First-principles data

PBEsol predicts that the (100) surface of Cu4Ni3 (C2/m, no. 12) (d_slab = 16.1 Å) has an E_vac − EF of 4.51 eV.

PBEsol gives the (101) surface of Ru2NiAl3 (P4/mmm) (8.4 Å film) an E_vac − EF of 4.05 eV.

HSE06 gives the (11-20) surface of AuCu2Sn3 (R-3, no. 148) (d_slab = 3.6 Å) an E_vac − EF of 4.38 eV.

PBEsol gives a neutral Cl-on-Se antisite in a sheet of ScSeCl (36-atom cell) (remark: doubtful) an E_vac − EF of 4.69 eV.

SG4 predicts that a neutral Nb-on-Zr antisite in a sheet of HfZrNbS6 (36-atom cell) has an E_vac − EF of 5.47 eV.

r2SCAN predicts that the (0001) surface of V2WMo2 (R-3m) (13.3 Å film) has an E_vac − EF of 3.90 eV.

BEEF-vdW gives the (11-20) surface of PtNi3 (R-3m) (7.8 Å film) an E_vac − EF of 4.96 eV.

r²SCAN+SOC predicts that the (110) surface of AgPd5Sc4 (P4/mmm, no. 123) (d_slab = 9.3 Å) has an E_vac − EF of 3.84 eV.

TM predicts that the (110) surface of Pt5Rh4Zn (P4/mmm, no. 123) (d_slab = 7.7 Å) has an E_vac − EF of 5.32 eV.

LDA predicts that the (111) surface of Cu3Sn (Pm-3m) (8.8 Å film) has an E_vac − EF of 4.84 eV.

PBEsol gives the (100) surface of rutile-type IrO2 (d_slab = 9.0 Å) (remark: doubtful: the cells may differ in a second way, such as a distortion that only some of them made, so their differences needn't come from the stated change) an E_vac − EF of 6.29 eV.

r2SCAN predicts that the (110) surface of Ca5AuZn4 (P4/mmm) (10.2 Å film) has an E_vac − EF of 2.99 eV.